| compound | symmetry | case | method | remark | result |
|---|---|---|---|---|---|
| MgCdS2 | P-4m2 | (001) surface, ending in half a plane of Cd over S | r2SCAN | - | half the trace of the surface stress tensor (tensile positive) -0.3 N/m |
| BaCr2As2 | I4/mmm, no. 139 | (001) facet, terminated by half a plane of Ba over As | r2SCAN | - | WF 1.40 eV |
| CrP3O9 (chromium metaphosphate) | P2_1/c, no. 14 | (010) facet, terminated by O over PO | r2SCAN+U | - | E_surf 0.50 J/m² |
| A-site-ordered perovskite ErCu3Fe4O12 | - | (211) facet, terminated by ErFeO2 (out of ErCuFe2O2) over O and O, from the bulk band edges | r2SCAN+U | 4f levels left out | E_vac − E_VBM 6.08 eV |
| zinc blende aluminum nitride | - | (110) facet, terminated by AlN over AlN | r2SCAN | - | E_SS − E_V (filled surface states) 0.55 eV; half the trace of the surface stress tensor (tensile positive) -1.0 N/m |
| InGa7As8 | F-43m, no. 216 | arsenic-on-gallium antisite, site 24g at 0.0 0.25 0.25 | r2SCAN with HSE06 band edges | further charges may be stable | emission FWHM at 300 K for hole capture in charge state 0 0.20 eV |
| La5Cu5O13 | P4/m, no. 83 | (100) facet, terminated by half a plane of La over CuO | r2SCAN | - | WF 3.88 eV |
| NiBi2 | C2/m, no. 12 | (001) facet, terminated by Bi over Bi and Ni | r2SCAN | - | WF 4.04 eV |
| Ruddlesden–Popper Sr3Ti2O7 | I4/mmm | Sr vacancy, site 4e at 0 0 0.18, in the growth that favours it most | r2SCAN with HSE06 band edges | - | defect formation energy at the valence band maximum (q = +3) 2.46 eV; defect formation energy at the valence band maximum (q = 0) 4.25 eV; defect formation energy at the valence band maximum (q = -2) 5.14 eV |
| Pd1.5Co0.5MnAl | Fm-3m, no. 225 | random solid solution | r2SCAN | - | energy of mixing -0.8 meV/atom; mixing enthalpy interaction parameter -0.008 eV per shared site; spin magnetisation per atom 1.25 μB per atom; theoretical density 8.08 g/cm3; relative volume deviation from Vegard's law 1.7 % |
| zinc silicate-II | - | silicon-site vacancy, in the growth that favours it most | r2SCAN with HSE06 band edges | further charges may be stable | defect formation enthalpy with the Fermi energy at midgap 6.99 eV |
| orthorhombic BeSiN2 | Pna21 | interstitial Be | r2SCAN with HSE06 band edges | further charges may be stable | number of singly occupied orbitals in the +2 charge state 0.00; number of singly occupied orbitals in the +1 charge state 1; number of singly occupied orbitals in the 0 charge state 0.00 |